Computed values

- IrV on Al<sub>2</sub>O<sub>3</sub>: r2SCAN meta-GGA (remark: a learned potential made the glass) work function of the parted electrode 4.197 eV, unrelaxed work of separation 2.494 J/m²
- largely disordered LuW on Al<sub>2</sub>O<sub>3</sub>, with 7 interfacial O atoms per nm²: r2SCAN meta-GGA (remark: a learned potential made the glass) work function of the parted electrode 3.385 eV
- NiTa on amorphous HfSiO4: r2SCAN meta-GGA (remark: a learned potential made the glass) work function of the parted electrode 4.095 eV, unrelaxed work of separation 1.640 J/m²
- CrMn on HfO<sub>2</sub>: r2SCAN meta-GGA (remark: a learned potential made the glass) work function of the parted electrode 4.072 eV, unrelaxed work of separation 3.182 J/m²
- crystalline IrNi on Al<sub>2</sub>O<sub>3</sub>, with 7 interfacial O atoms per nm²: r2SCAN meta-GGA (remark: a learned potential made the glass) work function of the parted electrode 6.152 eV, unrelaxed work of separation 1.561 J/m²
- crystalline Nb<sub>3</sub>TaC<sub>4</sub> on ZrO<sub>2</sub>: r2SCAN meta-GGA (remark: a learned potential made the glass) work function of the parted electrode 3.585 eV, unrelaxed work of separation 1.993 J/m²
- Nb<sub>3</sub>Ga on HfO<sub>2</sub>: r2SCAN meta-GGA (remark: a learned potential made the glass) work function of the parted electrode 3.977 eV, unrelaxed work of separation 2.292 J/m²
- crystalline Ta<sub>3</sub>Ru on ZrO<sub>2</sub>, with 7 interfacial O atoms per nm²: r2SCAN meta-GGA (remark: a learned potential made the glass) work function of the parted electrode 5.002 eV, unrelaxed work of separation 2.749 J/m²
- crystalline Mo<sub>3</sub>Hf on Al<sub>2</sub>O<sub>3</sub>: r2SCAN meta-GGA (remark: a learned potential made the glass) work function of the parted electrode 4.327 eV, unrelaxed work of separation 3.057 J/m²
- largely disordered BeIr on Al<sub>2</sub>O<sub>3</sub>, with 2 interfacial O atoms per nm²: r2SCAN meta-GGA (remark: a learned potential made the glass) work function of the parted electrode 4.731 eV, unrelaxed work of separation 2.771 J/m²
- crystalline Nb<sub>3</sub>MoC<sub>4</sub> on Al<sub>2</sub>O<sub>3</sub>, with 7 interfacial O atoms per nm²: r2SCAN meta-GGA (remark: a learned potential made the glass) work function of the parted electrode 5.226 eV
- crystalline W<sub>3</sub>YN<sub>4</sub> on Al<sub>2</sub>O<sub>3</sub>: r2SCAN meta-GGA (remark: a learned potential made the glass) work function of the parted electrode 2.900 eV, unrelaxed work of separation 1.641 J/m²